Calculated properties

1. hexagonal BiPb$_2$ (space group P6/mmm, no. 191): PET-OMAD-S (machine-learned potential) lowest Γ-point phonon frequency excluding acoustic modes (imaginary reported as negative) -38.22 cm^-1
2. InBPSb (space group R3m): PET-OMat-S (machine-learned potential) lowest Γ-point phonon frequency excluding acoustic modes (imaginary reported as negative) 71.70 cm^-1
3. In2TiMoO6 (space group P4/mmm): GGA-PBEsol (remark: doubtful) density of electronic states g(E) within roughly 0.2 eV on either side of the Fermi level 0.461 states/eV per atom
4. Mg2TiGeS6 (space group R3): MACE-MPA-0 (machine-learned potential) E$_f$ -0.93 eV atom⁻¹
5. orthorhombic ZrHf$_3$O$_8$ (space group Amm2, no. 38): HSE calculated lowest direct band-gap energy E$_{dir}$ 6.183 eV
6. cubic Zr$_2$LaNaO$_6$ (space group Fm$\bar{3}$m, no. 225): r²SCAN theoretical density 5.232 g/cm^3, mean nearest-neighbour distance 2.230 Å, unit-cell parameter a 8.238 Å, shortest interatomic distance involving Zr 2.059 Å
7. orthorhombic Zr$_2$PbBaO$_6$ (space group Pmm2, no. 25): r2SCAN+rVV10 calculated bandgap energy 3.87 eV
8. rhombohedral PtCo$_3$Si$_4$ (space group R3, no. 146): r²SCAN density of electronic states g(E) within roughly 0.2 eV on either side of the Fermi level 0.424 states/eV per atom